DFT results

* amorphous Ga-Zn oxide (Ga:Zn = 1:1), O atom (bonded to 3 Ga at 1.90 to 1.95 Å), defect-free, quenched sample 2: r2SCAN (remark: such values missed their lab check; a learned potential made the glass) ¹⁷O quadrupole coupling constant (C_Q) 6.07 MHz, η_Q 0.38
* isolated system of two neutral phosphorus atoms, lowest state identified, atoms colliding head-on, vs. initial relative kinetic energy: scalar-relativistic PBE0 (remark: not checked against measurements) apsis of the collision at 1000 eV 0.4168 angstrom, apsis of the collision at 3000 eV 0.2511 angstrom
* gas-phase dissociative ionization e⁻ + CH3CO → CH2=C=O⁺ + H + 2 e⁻, parent molecule: acetyl radical: PBE0-D3(BJ)//ωB97X-D3(BJ) (remark: not checked against measurements) thermochemical threshold E_th(0 K) 11.31 eV
* clean (010)-oriented NiSi surface (Pnma convention, b shorter than a and c), surface Ni atom (bonded to 4 Si, and to 2 C of the adsorbate; 0.2 Å above the adsorbate-free surface's top heavy atom) beside intact adsorbed aniline, coverage 0.89 × 10¹⁴ cm⁻²: r²SCAN ΔSCF on r²SCAN+rVV10 geometries (remark: its lab check passed, but had no case like this; the thin slab distorts; the surface is metastable, as it has a lower form; its calibration, in a metal, may not carry over) binding energy of the Ni 2p3/2 photoemission line (zero at the Fermi level, calibrated using one measured line) 853.17 eV
* titanium adatom defect on an unsupported 2H-MoS2 monolayer with 4% in-plane biaxial tensile strain: dielectric-dependent range-separated hybrid r²SCAN preferred charge state when the Fermi level lies at the middle of the band gap 0.00 e, highest accessible stable charge state q 2 e, most negative stable charge state 0.00 e
* Al(hfac)Cl2 adsorbed on Al-terminated θ-CuAl2(001), hfac: hexafluoroacetylacetonate: detailed balance with unit sticking on optB88-vdW//rev-vdW-DF2 (remark: the same calculation in rev-vdW-DF2 missed its lab check on binding energies) log10 of the desorption rate constant in s⁻¹ at 200 °C -11.2, log10 of the desorption rate constant in s⁻¹ at 300 °C -6.0, log10 of the desorption rate constant in s⁻¹ at 400 °C -2.3
* Ge(100)-(2×1), with one OH and one H on each dimer, and every OH on the same side of the row, reaction O-H* + AlCl3 → O-AlCl2* + HCl (first ligand exchange), 1.28 nm² cell: transition-state theory on rev-vdW-DF2//r²SCAN+rVV10 (remark: r2SCAN+rVV10 missed its lab check on barriers; the products lie above the transition state) base-10 logarithm of the rate constant (s⁻¹) at 100 °C, with the adsorbed state as the initial state 2.5, base-10 logarithm of the rate constant (s⁻¹) at 200 °C, with the adsorbed state as the initial state 4.6, base-10 logarithm of the rate constant (s⁻¹) at 300 °C, with the adsorbed state as the initial state 6.0, base-10 logarithm of the rate constant (s⁻¹) at 400 °C, with the adsorbed state as the initial state 7.0
* SiH* dissociation into H* and Si* on SiCl-covered Rh(111) (SiCl coverage 7.0 nm⁻²), surface cell area 1.01 nm²: RPBE//rev-vdW-DF2 (remark: not checked against measurements) ΔE_r (each adsorbed species calculated separately) 0.21 eV
* a-GaZnO (Ga:Zn = 5:1), O atom (neighbours Ga at 1.87 Å (which has 4 O), Ga at 1.91 Å (4 O), Ga at 2.07 Å (5 O); H at 2.00 Å; 2.0 Å from the defect) at interstitial H (charge 0; as H on metal; nearest metals Ga at 2.0 Å, Ga at 2.1 Å, Ga at 2.3 Å, Ga at 2.5 Å and Ga at 3.0 Å): HSE06 on r²SCAN geometries (remark: a learned potential made the glass; this form is never the stable one in HSE06) ¹⁷O Fermi contact term -55.0 MHz, ¹⁷O hyperfine tensor eigenvalue closest to zero -27.0 MHz, principal value of A(¹⁷O) with the second-largest magnitude -28.0 MHz, principal value of A(¹⁷O) with the largest magnitude -111 MHz
* surface reaction RuO(Me-amd)(ads) → Ru(Me-amd)(ads) + O(ads) on Ru(10-11), Me-amd: N,N'-dimethylacetamidinate: rev-vdW-DF2 (remark: this method missed its lab check) intrinsic activation energy of the surface step, from the adsorbed reactant 0.33 eV
* reaction SiH4* + Cl* → SiH3* + HCl* on Co/Si-terminated CoSi(100) precovered with 8.5 Cl per nm², surface cell area 1.17 nm²: harmonic transition-state theory on rev-vdW-DF2 (remark: this method missed its lab check on clean surfaces' barriers; the surface itself rearranges; the layer rearranges into a higher form than its reference, and a lower one may exist; the barrier may be too high, as the path starts above the reactants' lowest state) log10 of the forward rate coefficient in s⁻¹ per surface site at 200 °C, for unit coverages of the reactants -9.9, log10 of the forward rate coefficient in s⁻¹ per surface site at 300 °C, for unit coverages of the reactants -6.4, log10 of the forward rate coefficient in s⁻¹ per surface site at 400 °C, for unit coverages of the reactants -3.9
* monoclinic HfO2 (P21/c), P on O's site, on the O site with 3 Hf neighbours at a mean 2.08 Å, net spin 1 μB at charge 0 and 0 μB at charge -1: HSE06 (remark: one charge is never the lowest (negative U); the host also self-traps holes; from an extrapolated curve; such barriers missed their lab check, and real ones can be far lower) ΔE_b for hole capture, q = -1 (classical, from potential energy curves along the configuration coordinate) 1.80 eV